DFT-r2SCAN run on Ti4RuIr7Al4 (I41/amd), far pair finished: minimum distance between the two ruthenium atoms = 5.299 angstrom